Calculated properties

## O6 Sc1 Y3 in R-3
DFT-PBEsol results
static εr: 13.8